1. Ir4 Sn6 Zr1 (I-42m, #121), (001) face, 4.8 Å thin film: DFT (LDA) density of states within about 0.2 eV of the Fermi level 0.613 states/eV per atom
2. Ba1 Rh2 Sn1 (P6$_{3}$/mmc, #194): HISS calculated band gap 0.00 eV
3. Mg2 O3 Sr1 (Immm, #71), (010) face, 4.1 Å thin film: DFT-r2SCAN ionization potential 5.10 eV
4. SrRhPdP2 (I-4m2): r2SCAN+rVV10 density of states within about 0.2 eV of the Fermi level 0.578 states/eV per atom